| Crystal | Symmetry | Case | Functional | Remark | Result |
|---|---|---|---|---|---|
| Cd₄BeS₅ | R3m | - | r2SCAN | - | mh* (harmonic average over directions) 0.441 mₑ |
| C₃₄H₂₀F₄O₂ | P-1 | at p = 6 GPa | mBEEF | doubtful | mh* (harmonic average over directions) 1.516 mₑ |
| PbTiAs2O8 | C2/m | +1.5% biaxial strain in the (010) plane | vdW-DF2 | doubtful | mh* (harmonic average over directions) 2.374 mₑ |
| Ba₂Lu₂O₅ | C2/m | - | vdW-DF2 | - | mh* (harmonic average over directions) 1.579 mₑ |
| Be₂HgZnTeSe₃ | Cm | (001)-plane biaxial strain: -0.8% | r2SCAN | - | mh* (harmonic average over directions) 0.340 mₑ; E_strain 1.063 meV/atom; avg. in-plane stress (+ = tension) -0.910 GPa |
| Ga2AlB2P5 | R3m | -2% uniaxial strain along [0001] | PBEsol | - | mh* (harmonic average over directions) 0.306 mₑ; E_strain 4.917 meV/atom; uniaxial tensile stress (negative in compression) -4.687 GPa |
| NaLiBeGeSe₄ | I-4 | +1% uniaxial strain parallel to [001] | r2SCAN | - | mh* (harmonic average over directions) 0.642 mₑ |
| 3C-AlN | - | - | LDA | doubtful | mh* (harmonic average over directions) 0.666 mₑ |
| C₆H₆S₆ | P2₁/c | +0.8% uniaxial strain parallel to [010] | r2SCAN+D3(BJ) | - | mh* (harmonic average over directions) 3.610 mₑ |
| LaMnSbO₆ | P312 | at p = 6 GPa | HISS | doubtful | mh* (harmonic average over directions) 4.153 mₑ |
| LiCdInSe₃ | Cm | (010)-plane biaxial strain: +2% | PBEsol+D3(BJ) | doubtful | mh* (harmonic average over directions) 0.403 mₑ |
| C₉H₁₄Br₆N₂O₄ | P2₁ | lattice parameters set to C₉H₁₄Cl₆N₂O₄ values | LDA | doubtful | mh* (harmonic average over directions) 6.190 mₑ |